First-principles data

Na3TlF6 [R-3] was studied in r2SCAN + spin-orbit coupling, where its spin splitting of the valence band equals 0.00 meV, its α (VB spin splitting) equals 0.00 eV Å, its energy separation of the spin-split conduction bands equals 0.00 meV and its SOC-induced spin-splitting parameter α (conduction band) equals 0.00 eV Å.

Mg7Zr2 [#162] was studied in r2SCAN, where its EFG tensor eigenvalue V_zz for Zr equals 3.80 ×10²¹ V/m², its asymmetry parameter η of the Zr EFG tensor equals 0.00, its Zr NQCC (absolute value) equals 16.2 MHz and its highest Zr NQR frequency equals 4.85 MHz.

Within r2SCAN+U, cobaltaustinite (AsCaCoHO5) is found to have an average Ca Bader charge of 1.66 e, an average Co Bader charge of 1.43 e, an average H Bader charge of 0.62 e, an average As Bader charge of 2.79 e and an average O Bader charge of -1.30 e.

Within r2SCAN, cobalt monosilicide [#62] is found to have an E_hull of 53 meV per atom, a cohesive energy per atom of 5.12 eV per atom and a ρ of 6.29 g/cc. Experiment gives CoSi (P213) a density of 6.582 g/cm³ (X-ray).